Computed values

Within DD-RSH-CAM, the point defect Zr<sub>Bi</sub> in monoclinic BiSbTe<sub>3</sub> (No. 10) (remark: further charges may be stable) is found to have a transition level above valence band (+1/0) of 0.49 eV and a transition level below conduction band (+1/0) of 0.00 eV. Within r²SCAN, the rhombohedral Ir<sub>3</sub>MnLa<sub>2</sub> (01-12) surface (No. 166) (outermost layer half a plane of MnIr, subsurface La) is found to have a moment within spheres of topmost atoms (Mn) of 4.01 μB. Fe on Ga's site next to Si on Ga's site in wurtzite GaN (P63mc) was studied in r²SCAN, where its binding energy (positive if they attract) (Fe_Ga(0) + Si_Ga(+1) → Fe_Ga–Si_Ga(+1)) equals 0.04 eV and its binding energy (positive if they attract) (Fe_Ga(-1) + Si_Ga(+1) → Fe_Ga–Si_Ga(0)) equals 0.60 eV. The point defect H<sub>i</sub> in cubic ordered Mg<sub>0.25</sub>Cd<sub>0.75</sub>O (No. 215) was studied in DD-RSH-CAM, where its transition level above valence band (+1/0) equals 2.74 eV and its transition level below conduction band (+1/0) equals 0.03 eV.